Y3Ag2Ga in C2/m was studied in r2SCAN, where its volume equals 23.6 Å³/atom. HfNbWC3 in P3m1 was studied in PET-MAD-S 1.6 (machine-learned potential), where its volume equals 11.3 Å³/atom. Nd2Bi3SbO8I2 in I4mm was studied in PBEsol, where its volume equals 18.2 Å³/atom. Within PBEsol, RhPtPd4 in C2/m is found to have a volume of 14.5 Å³/atom.